Calculated properties

Ti3Si5C8 (space group Cm), Al substituting for Si (Al_{Si}) (site 5 of 5), substituted fraction x = 1/10; WC (remark: doubtful: it includes the strain energy of another functional's geometry); substitution energy: 1.43 eV
ZrNb3C4 (space group R-3m), B substituting for C (next to 3 Nb and 3 Zr), 1 in 16; r²SCAN; lattice constant a: 3.210 Å; lattice constant c: 31.53 Å; mean distance from the doped site to its 6 nearest neighbours: 2.309 Å; change in volume per atom: 0.588 %